First-principles data

Compound & Symmetry & Theory & Calculated band gap E_g [eV] \\
\hline
monoclinic BaBiO3 & C2/m & r2SCAN meta-GGA & 0.3 \\